First-principles data

With HSE06 + Boltzmann transport with a constant mean free path, we obtain for rock-salt ScSe [Fm-3m] (r2SCAN structure) (remark: the same calculation in r2SCAN missed its lab check; the lattice has imaginary phonons at 295 K in one or more functionals) an ordinary RH (295 K, B → 0) of -2.03 ×10⁻¹⁰ m³/C.

With r²SCAN, we obtain for diffusion of the Cu self-interstitial along the coincidence interface of Al-terminated θ-CuAl2(001) with TiN(001) (1:4 lattice match, 0° rotation, strains of 0.3% and 0.3% in TiN) (remark: this method missed its lab check; an idealized interface) an Em along [010] of 1.78 eV, an Em along [-100] of 1.78 eV, a lowest activation energy for migration along the boundary minus that in the bulk of 1.04 eV and a migration barrier in the easiest direction minus the bulk's, plus the segregation energy of -0.50 eV.